Calculated properties

formula, theory, remark, shortest bond from adsorbate Al to surface Al [Å], shortest bond from adsorbate C to surface Al [Å], Al-C bond length within the adsorbate [Å], longest C-C bond length within the adsorbate [Å]
Al(CH3CH(CH2)CH3)Cp adsorbed on Al-terminated θ-CuAl2(001), rev-vdW-DF2, a bond is so stretched that an adsorbate may be little more than its pieces, 2.59, 2.02, 2.00, 1.56